DFT results

According to AM05, Sc6NiPd2Zn3 (Cmmm) (remark: doubtful: it includes the strain energy of another functional's geometry) has a ΔE_mix vs. P4/mmm Sc2PdZn and P4/mmm Sc2NiZn of 5.802 meV/atom.